Computed values

PBEsol run on In2PAs (space group Pca21), neutral indium vacancy (next to 3 As and 1 P), supercell size: 32 atoms finished: calculated occupied-unoccupied gap = 0.000 eV
r2SCAN run on V2UO6 (space group P-31m) (remark: doubtful) finished: density of states within about 0.4 eV of the Fermi energy = 0.601 states/eV per atom, spin polarisation in the vicinity of the Fermi level = 98.27 %
r2SCAN run on Mo8IrRuPt4Ni2 (space group Imm2) finished: density of states within about 0.4 eV of the Fermi energy = 0.881 states/eV per atom, energy of mixing ΔE_mix (reference states: Mo4RuPt2Ni and Mo4IrPt2Ni, both in space group Amm2) = 0.034 meV per atom
vdW-DF2 run on Cd2HgS3 (space group Cmc21), (010) surface, 10.8 Å film finished: calculated E_gap = 1.24 eV